First-principles data

Q: What does RPBE give for a pristine Hf-O bond near the interface of amorphous HfO2 on one-layer MoS2 (2.1 Å into the amorphous HfO2 from interface 1, total charge 0, reaction: Hf-O + HF → Hf-F + H-O) (remark: one path at one site in one model; not checked against measurements)?
A: The E_FS relative to neutral site + HF(g) is -0.19 eV.